Simulation summary

Compound, Space group, Theory, Result
TlFeMo2O8, "Pnma, No. 62", r2SCAN+U, "hole mass parallel to the c-axis 2.7 m_e; m_h* (∥ a) 6.9 m_e; b-axis hole mass m_h,b 12 m_e"
Tm6TeO12, "R-3, No. 148", r2SCAN, in-plane (ab) hole effective mass 3.0 m_e; hole mass parallel to the c-axis 11 m_e
AgPSe2, "P212121, No. 19", r2SCAN+rVV10, "hole mass parallel to the c-axis 0.35 m_e; b-axis hole mass m_h,b 0.77 m_e; m_h* (∥ a) 1.6 m_e"
Rb2ZnTiS4, Fddd, r2SCAN+rVV10, "m_h* (∥ a) 1.2 m_e; b-axis hole mass m_h,b 1.5 m_e; hole mass parallel to the c-axis 44 m_e"